At the PBE level, metallic silver (9 GPa) shows a density of states within about 0.2 eV of the Fermi level of 0.260 states/eV per atom and a mean Fermi velocity of 14.30 10⁵ m/s.